DFT results

Task: estimate the r2SCAN molecular dynamics result for one impact of a neutral 25 eV He atom on bare W(100) (incident along the normal, on a line that passes 1.36 Å from W at the top and 1.23 Å from W 1.5 Å below the top, slab at 0 K) (remark: one trajectory, not a mean).
Answer: minimum projectile–W separation during the impact 1.12 Å and highest recoil energy among the slab's tungsten atoms 0.85 eV